Task: estimate the PBEsol result for the (10-10) surface of MoNiAs (P-62m) (20.6 Å film).
Answer: average DOS within approximately ±0.2 eV of the Fermi level 0.751 states/eV per atom

Q: What does r2SCAN give for a (100)-oriented film of Sc2Co2Zn intermetallic (about 10 Å thick (on the ordered crystal's own axes))?
A: The average DOS within approximately ±0.2 eV of the Fermi level is 0.719 states/eV per atom.

Q: What does rMS-RPBEl give for the (100) surface of Ni2AgSn (Ama2) (8.8 Å film)?
A: The average DOS within approximately ±0.2 eV of the Fermi level is 0.721 states/eV per atom.

Q: What does r2SCAN+rVV10 give for MgPd2Ag6 intermetallic (C2/m)?
A: The average DOS within approximately ±0.2 eV of the Fermi level is 0.267 states/eV per atom.

Task: estimate the PBEsol result for Ti4MoIr5 intermetallic (P4/mmm).
Answer: average DOS within approximately ±0.2 eV of the Fermi level 0.950 states/eV per atom, Voigt–Reuss–Hill shear modulus 95.07 GPa, Hill Young's modulus EH 254.7 GPa, second-order elastic constant C11 433.4 GPa, second-order elastic constant C12 147.7 GPa and second-order elastic constant C13 208.6 GPa

Task: estimate the r2SCAN result for the (100) facet of LaAu2GaSn intermetallic (P4/nmm) (4.5 Å film).
Answer: average DOS within approximately ±0.2 eV of the Fermi level 0.624 states/eV per atom

Q: What does HSE12s give for a (001) film of Ca2ScO3 (about 10 Å thick ({110} on the underlying cubic axes))?
A: The average DOS within approximately ±0.2 eV of the Fermi level is 0.240 states/eV per atom.

Task: estimate the PBEsol result for the (101) surface of Ta3WMo2 (P4/mmm) (9.1 Å film).
Answer: average DOS within approximately ±0.2 eV of the Fermi level 0.845 states/eV per atom

Q: What does HISS give for the (101) surface of YGa6 (P4/nbm) (11.6 Å film) (remark: doubtful)?
A: The average DOS within approximately ±0.2 eV of the Fermi level is 0.217 states/eV per atom.

Q: What does PBEsol give for the (11-20) facet of KPrO2 (potassium praseodymium oxide) (R-3m) (3.6 Å film)?
A: The average DOS within approximately ±0.2 eV of the Fermi level is 1.527 states/eV per atom and the spin polarization around the Fermi energy is 94.51 %.

Q: What does PBEsol give for SnSi3C (R3m)?
A: The average DOS within approximately ±0.2 eV of the Fermi level is 0.186 states/eV per atom.

Task: estimate the TASK result for the (110) facet of TaCoCuAl intermetallic (P4mm) (9.9 Å film).
Answer: average DOS within approximately ±0.2 eV of the Fermi level 0.528 states/eV per atom

Q: What does r2SCAN+rVV10 give for the (001) facet of HfNbSn intermetallic (I4/mmm) (7.6 Å film)?
A: The average DOS within approximately ±0.2 eV of the Fermi level is 0.573 states/eV per atom.

Task: estimate the PBEsol result for the (101) surface of Zr3RuFe2 (P4/mmm) (9.0 Å film).
Answer: average DOS within approximately ±0.2 eV of the Fermi level 0.854 states/eV per atom and maximum spin magnetic moment on a single atom 0.736 μB

Task: estimate the HSEsol result for the (100) surface of Sc2HfGe2 (P4/mbm) (10.7 Å film).
Answer: average DOS within approximately ±0.2 eV of the Fermi level 0.815 states/eV per atom

Task: estimate the PBEsol result for Y2HfN3 (yttrium hafnium nitride) (P-3m1).
Answer: average DOS within approximately ±0.2 eV of the Fermi level 0.180 states/eV per atom, Voigt–Reuss–Hill shear modulus 150.8 GPa, Hill Young's modulus EH 363.7 GPa, second-order elastic constant C11 399.0 GPa, second-order elastic constant C12 102.2 GPa and second-order elastic constant C13 114.8 GPa